Formula, Space group, Case, Functional, Nearest Cl–Cu separation [Å], Displacement of Cl from the ideal lattice site [Å]
cubic copper, No. 225, "Ni-Cl complex formed by replacing two Cu atoms with one Ni and one Cl, 108-site supercell, 4.41 Å apart, on lattice sites 4.37 Å apart, sharing 2 host neighbours", r2SCAN, 2.60, 0.03